Crystal & Space group & Method & Result \\
\hline
Co3GeSb5 & P2/m & r2SCAN meta-GGA & mean Bader basin volume (Co) 13.3 Å³; mean Bader basin volume (Ge) 19.1 Å³; mean Bader basin volume (Sb) 23.2 Å³ \\
Cs3F6Zn & C2/m & r2SCAN meta-GGA & mean Bader basin volume (Cs) 34.4 Å³; mean Bader basin volume (Zn) 7.4 Å³; mean Bader basin volume (F) 15.9 Å³ \\
C15H13BrCl2N2O3 & P-1 & r2SCAN+rVV10 & mean Bader basin volume (C) 9.0 Å³; mean Bader basin volume (H) 5.4 Å³; mean Bader basin volume (O) 17.0 Å³; mean Bader basin volume (N) 13.8 Å³; mean Bader basin volume (Br) 35.9 Å³; mean Bader basin volume (Cl) 28.0 Å³ \\
CoGeSr & P4/nmm & r2SCAN+rVV10 & mean Bader basin volume (Sr) 26.9 Å³; mean Bader basin volume (Co) 14.4 Å³; mean Bader basin volume (Ge) 30.6 Å³ \\